HSE06 gives interstitial C near the interface of SiO2 on 4H-SiC(1-100) (5.7 Å into the amorphous SiO2 from interface 1, bonded to 1 O + 1 Si at charge +2, bonded to 1 O + 2 Si at charge -2) (remark: one site in one model; a metastable level; includes a wider rearrangement of the stack; this method missed its lab check; includes rebonding) a vertical +1-to-0 level measured from the valence band maximum of 4H-SiC of 2.84 eV, a Franck-Condon relaxation energy in charge state 0 after the vertical transition from +1 of 2.45 eV, a vertical 0-to-+1 level measured from the valence band maximum of 4H-SiC of -0.07 eV, a Franck-Condon relaxation energy in charge state +1 after the vertical transition from 0 of 0.46 eV and a configuration coordinate displacement ΔQ for the +1/0 transition of 5.8 amu^½ Å.